wurtzite AlN [P63mc], Zn on Al's site, charge +1, spin 1, about Cs symmetry, nucleus: Al with 4 N at 1.87 to 1.90 Å, 1.9 Å from the atom with the most spin, mean of 2 alike
functional: PBEsol on HSE06 geometries
²⁷Al CQ: 2.75 MHz
spin-up minus spin-down electron count in the atom's Voronoi cell: 0.002 electrons